Calculated properties

Formula, Space group, Case, Method, Remark, Energy relative to the Cm order with 67% unlike pairs [meV/atom]
Nb2TaSe6H3, Cm, "ordered, space group Cm, 33% unlike pairs", DFT (LDA), doubtful: it includes the strain energy of another functional's geometry, 0.525
CdCu2GeSeS3, P1, "ordered, space group P1, 67% unlike pairs", DFT (r2SCAN), -, 15.11